Relaxed structures from a DFT study of S on C's site next to Ti on Si's site in SiC (P63mc); 4H polytype

They can include metastable forms, forms that only their symmetry keeps from distorting, and reference structures, such as a clean host or a free molecule. Many lattices were held, and may come from another functional. Learned potentials proposed many of the starting structures, and made any amorphous part.

A supercell with the defect (47 C, 1 S, 47 Si and 1 Ti atoms, charge +1, net moment 1 μB), relaxed in r2SCAN:
96
Lattice="9.2337 5.3311 0 -9.2337 5.3311 0 0 5.3311 10.0772" pbc="T T T"
S -1.534 2.656 1.731
C 1.574 2.669 1.88
C -6.154 5.329 1.884
C 3.074 5.329 1.884
C 6.139 5.297 1.89
C -3.098 5.365 1.887
C 0.018 5.367 1.889
C -4.615 7.996 1.89
C -1.54 8.003 1.891
C 1.536 7.996 1.89
C 4.581 8.001 1.879
C 0.015 10.629 1.89
Si -4.624 4.446 2.523
Si 1.546 4.446 2.524
Si 4.594 4.419 2.525
Si -6.126 7.1 2.519
Si -3.082 7.141 2.534
Si 0.005 7.142 2.534
Si 3.049 7.1 2.519
Si -1.539 9.762 2.54
Si 1.562 9.75 2.524
Si 0.199 1.667 2.578
Si -1.54 4.668 2.574
Si 5.959 6.999 2.575
C 1.544 4.439 4.41
C -1.538 4.455 4.414
C -6.154 7.102 4.407
C -3.072 7.114 4.435
C -0.004 7.115 4.435
C 3.078 7.102 4.407
C 6.143 7.103 4.413
C -4.62 9.769 4.414
C -1.537 9.769 4.438
C 1.544 9.769 4.413
C 4.613 9.77 4.408
C 0.017 12.433 4.417
Si -3.098 5.332 5.039
Si 0.02 5.333 5.041
Si 3.079 5.331 5.043
Si -7.678 8.002 5.049
Si -4.626 7.994 5.039
Si 1.549 7.995 5.038
Si 4.601 8.002 5.047
Si 7.696 7.997 5.022
Si -3.084 10.657 5.045
Si 0.008 10.657 5.044
Si 3.077 10.661 5.043
Si -1.539 7.998 5.093
C 0.016 5.315 6.909
C -4.642 7.99 6.909
C 1.562 7.991 6.91
C 4.613 7.998 6.919
C 6.136 10.644 6.906
C -6.158 10.664 6.926
C -3.086 10.689 6.907
C 0.007 10.69 6.906
C 3.077 10.663 6.926
C -1.54 13.33 6.907
C 1.541 13.33 6.921
C -1.542 8.005 7.04
Si -1.542 6.121 7.527
Si -3.169 8.939 7.547
Si 0.088 8.94 7.542
Si -1.541 11.556 7.548
Si 1.539 6.223 7.555
Si -6.169 8.892 7.562
Si 3.088 8.891 7.561
Si 6.147 8.872 7.553
Si -4.629 11.563 7.559
Si 1.548 11.565 7.559
Si 4.612 11.554 7.554
Si 0.005 14.204 7.555
C -1.545 5.978 9.391
C 1.53 6.228 9.448
Ti -1.52 7.945 9.432
C 6.14 8.851 9.449
C -3.265 9.005 9.383
C 0.191 9.014 9.385
C -1.541 11.555 9.446
C 4.62 11.558 9.448
C 0.011 14.185 9.449
C -6.19 8.896 9.452
C 3.11 8.895 9.452
C -4.642 11.58 9.45
C 1.562 11.585 9.451
Si -4.647 8.016 10.054
Si 1.571 8.014 10.056
Si 4.614 7.997 10.07
Si 6.132 10.619 10.061
Si -6.159 10.667 10.065
Si -3.107 10.692 10.055
Si 0.027 10.702 10.057
Si 3.08 10.667 10.064
Si -1.54 13.327 10.066
Si 1.54 13.331 10.07
Si 0.017 15.953 10.062

A supercell with the defect (47 C, 1 S, 47 Si and 1 Ti atoms, charge +1, net moment 1 μB), relaxed in HSE06:
96
Lattice="9.2337 5.3311 0 -9.2337 5.3311 0 0 5.3311 10.0772" pbc="T T T"
S -1.534 2.656 1.741
C 1.575 2.67 1.879
C -6.154 5.329 1.884
C 3.074 5.329 1.883
C 6.139 5.296 1.89
C -3.098 5.366 1.888
C 0.019 5.368 1.889
C -4.615 7.995 1.89
C -1.54 8.003 1.891
C 1.536 7.996 1.89
C 4.581 8.001 1.879
C 0.015 10.627 1.889
Si -4.624 4.446 2.523
Si 1.546 4.446 2.524
Si 4.593 4.419 2.524
Si -6.126 7.099 2.519
Si -3.082 7.142 2.534
Si 0.005 7.142 2.535
Si 3.049 7.1 2.518
Si 1.563 9.75 2.524
Si -1.539 9.762 2.54
Si 0.202 1.664 2.578
Si -1.539 4.672 2.576
Si 5.955 6.997 2.576
C 1.544 4.439 4.409
C -1.538 4.456 4.416
C -6.155 7.102 4.407
C -3.072 7.114 4.436
C -0.005 7.115 4.436
C 3.078 7.102 4.407
C 6.143 7.104 4.414
C -4.62 9.77 4.414
C -1.538 9.769 4.439
C 1.544 9.77 4.413
C 4.613 9.77 4.408
C 0.017 12.434 4.416
Si -3.099 5.333 5.04
Si 0.02 5.334 5.041
Si 3.079 5.331 5.043
Si -7.678 8.002 5.048
Si -4.626 7.995 5.038
Si 1.549 7.995 5.037
Si 4.601 8.002 5.047
Si 7.696 7.997 5.022
Si -3.084 10.657 5.044
Si 0.008 10.657 5.044
Si 3.077 10.662 5.042
Si -1.539 7.998 5.095
C 0.017 5.315 6.909
C -4.642 7.99 6.909
C 1.562 7.991 6.909
C 4.613 7.998 6.92
C 6.135 10.644 6.906
C -6.158 10.664 6.926
C -3.086 10.69 6.906
C 0.007 10.691 6.906
C 3.077 10.663 6.926
C -1.54 13.33 6.907
C 1.541 13.331 6.921
C -1.542 8.005 7.041
Si -1.542 6.12 7.527
Si -3.169 8.94 7.547
Si 0.089 8.942 7.542
Si -1.541 11.556 7.548
Si 1.54 6.223 7.555
Si -6.168 8.892 7.562
Si 3.088 8.891 7.561
Si 6.147 8.872 7.554
Si -4.628 11.563 7.559
Si 1.548 11.565 7.559
Si 4.612 11.554 7.555
Si 0.005 14.204 7.555
C -1.544 5.975 9.391
C 1.53 6.228 9.449
Ti -1.52 7.943 9.436
C 6.14 8.85 9.449
C -3.265 9.006 9.382
C 0.193 9.015 9.384
C -1.54 11.555 9.446
C 4.621 11.558 9.449
C 0.012 14.183 9.449
C -6.19 8.896 9.452
C 3.112 8.895 9.452
C -4.642 11.58 9.451
C 1.563 11.585 9.451
Si -4.647 8.017 10.052
Si 1.572 8.015 10.053
Si 4.614 7.996 10.07
Si 6.132 10.616 10.06
Si -6.159 10.667 10.064
Si -3.107 10.692 10.054
Si 0.029 10.702 10.056
Si 3.081 10.667 10.063
Si -1.54 13.327 10.066
Si 1.54 13.33 10.07
Si 0.017 15.95 10.06

A supercell with the defect (47 C, 1 S, 47 Si and 1 Ti atoms, charge +1, net moment 1 μB), relaxed in PBEsol:
96
Lattice="9.2337 5.3311 0 -9.2337 5.3311 0 0 5.3311 10.0772" pbc="T T T"
S -1.533 2.656 1.687
C 1.575 2.672 1.879
C -6.155 5.33 1.884
C 3.075 5.329 1.884
C 6.141 5.297 1.892
C -3.1 5.365 1.887
C 0.02 5.366 1.89
C -4.615 7.996 1.892
C -1.54 8.002 1.891
C 1.535 7.996 1.891
C 4.58 8.003 1.878
C 0.012 10.628 1.89
Si -4.625 4.446 2.522
Si 1.547 4.446 2.525
Si 4.594 4.42 2.527
Si -6.128 7.099 2.52
Si -3.081 7.141 2.536
Si 0.003 7.142 2.537
Si 3.05 7.1 2.52
Si -1.539 9.762 2.542
Si 1.562 9.752 2.525
Si 0.194 1.67 2.576
Si -1.54 4.659 2.571
Si 5.965 7.004 2.572
C 1.546 4.438 4.41
C -1.537 4.451 4.414
C -6.154 7.101 4.408
C -3.069 7.112 4.437
C -0.005 7.114 4.437
C 3.08 7.101 4.408
C 6.148 7.105 4.413
C -4.618 9.769 4.415
C -1.536 9.767 4.441
C 1.545 9.769 4.414
C 4.613 9.769 4.407
C 0.016 12.434 4.417
Si -3.097 5.33 5.037
Si 0.02 5.331 5.039
Si 3.08 5.33 5.044
Si -7.679 8.001 5.049
Si -4.625 7.993 5.038
Si 1.549 7.994 5.038
Si 4.604 8.002 5.046
Si 7.697 7.997 5.023
Si -3.082 10.657 5.043
Si 0.009 10.657 5.043
Si 3.078 10.66 5.043
Si -1.538 7.999 5.098
C 0.017 5.315 6.909
C -4.644 7.987 6.91
C 1.563 7.989 6.912
C 4.614 7.997 6.92
C 6.135 10.643 6.906
C -6.158 10.663 6.927
C -3.085 10.692 6.908
C 0.007 10.692 6.908
C 3.077 10.661 6.927
C -1.539 13.33 6.909
C 1.54 13.33 6.923
C -1.544 8.008 7.045
Si -1.543 6.121 7.526
Si -3.173 8.94 7.542
Si 0.09 8.941 7.539
Si 1.538 6.223 7.558
Si -6.169 8.892 7.563
Si 3.089 8.89 7.562
Si 6.148 8.872 7.554
Si -4.629 11.563 7.56
Si -1.541 11.557 7.55
Si 1.548 11.564 7.56
Si 4.612 11.553 7.556
Si 0.004 14.204 7.556
C -1.546 5.991 9.399
C 1.532 6.227 9.449
Ti -1.521 7.95 9.384
C 6.14 8.855 9.449
C -3.256 9 9.388
C 0.18 9.009 9.393
C -1.542 11.558 9.447
C 4.617 11.557 9.45
C -6.188 8.896 9.453
C 3.107 8.894 9.453
C -4.641 11.579 9.451
C 1.56 11.583 9.452
C 0.01 14.189 9.45
Si -4.648 8.012 10.057
Si 1.57 8.008 10.059
Si 4.614 7.997 10.072
Si 6.128 10.623 10.065
Si -6.158 10.666 10.066
Si -3.105 10.695 10.059
Si 0.022 10.706 10.061
Si 3.078 10.666 10.065
Si -1.54 13.331 10.068
Si 1.539 13.332 10.072
Si 0.02 15.957 10.066

A supercell with the defect (47 C, 1 S, 47 Si and 1 Ti atoms, charge +1, net moment 1 μB), relaxed in RPBE:
96
Lattice="9.2337 5.3311 0 -9.2337 5.3311 0 0 5.3311 10.0772" pbc="T T T"
S -1.534 2.656 1.71
C 1.575 2.672 1.879
C -6.155 5.33 1.883
C 3.075 5.329 1.883
C 6.141 5.296 1.891
C -3.1 5.365 1.887
C 0.02 5.367 1.889
C -4.615 7.995 1.891
C -1.54 8.002 1.891
C 1.536 7.996 1.891
C 4.58 8.003 1.878
C 0.013 10.628 1.89
Si -4.625 4.446 2.523
Si 1.547 4.447 2.525
Si 4.594 4.42 2.526
Si -6.128 7.099 2.52
Si -3.081 7.141 2.536
Si 0.004 7.142 2.537
Si 3.05 7.1 2.52
Si -1.539 9.762 2.542
Si 1.562 9.752 2.525
Si 0.198 1.668 2.578
Si -1.54 4.665 2.574
Si 5.96 7.001 2.575
C 1.545 4.438 4.409
C -1.537 4.452 4.415
C -6.154 7.101 4.407
C -3.07 7.113 4.436
C -0.005 7.114 4.436
C 3.08 7.101 4.407
C 6.146 7.105 4.414
C -4.619 9.769 4.415
C -1.537 9.768 4.439
C 1.544 9.769 4.414
C 4.613 9.77 4.407
C 0.016 12.434 4.418
Si -3.098 5.331 5.038
Si 0.02 5.332 5.039
Si 3.08 5.33 5.044
Si -7.678 8.001 5.049
Si -4.625 7.994 5.037
Si 1.549 7.994 5.037
Si 4.603 8.002 5.046
Si 7.697 7.997 5.023
Si -3.083 10.657 5.043
Si 0.009 10.657 5.043
Si 3.077 10.66 5.043
Si -1.538 7.999 5.097
C 0.018 5.314 6.909
C -4.644 7.988 6.909
C 1.563 7.989 6.91
C 4.613 7.997 6.92
C 6.134 10.643 6.906
C -6.158 10.663 6.927
C -3.085 10.692 6.907
C 0.007 10.692 6.907
C 3.077 10.662 6.927
C -1.539 13.33 6.909
C 1.54 13.33 6.922
C -1.543 8.007 7.039
Si -1.542 6.121 7.524
Si -3.171 8.939 7.543
Si 0.09 8.94 7.538
Si -1.541 11.557 7.55
Si 1.539 6.223 7.557
Si -6.169 8.892 7.563
Si 3.088 8.89 7.562
Si 6.148 8.872 7.554
Si -4.629 11.562 7.56
Si 1.548 11.564 7.56
Si 4.612 11.553 7.556
Si 0.004 14.204 7.556
C -1.545 5.981 9.396
C 1.531 6.228 9.449
Ti -1.521 7.947 9.405
C 6.14 8.852 9.449
C -3.261 9.003 9.386
C 0.187 9.013 9.39
C -1.541 11.556 9.447
C 4.619 11.558 9.449
C 0.011 14.186 9.45
C -6.189 8.896 9.452
C 3.109 8.895 9.453
C -4.642 11.58 9.451
C 1.562 11.584 9.451
Si -4.648 8.014 10.056
Si 1.571 8.01 10.058
Si 4.614 7.997 10.072
Si 6.128 10.62 10.064
Si -6.159 10.666 10.065
Si -3.106 10.695 10.058
Si 0.025 10.706 10.06
Si 3.079 10.666 10.064
Si -1.54 13.33 10.067
Si 1.539 13.331 10.072
Si 0.02 15.955 10.064
